HSE06 with spin-orbit coupling predicts that Cs2AuBi [Cmcm] has a HSE06 Rashba fraction of the CBM spin texture of 0.00 %, a HSE06 VBM valley splitting of 0.000 meV and an offset of the smallest direct gap above the band gap from the HSE06 hybrid functional with spin-orbit interaction of 0.10 eV.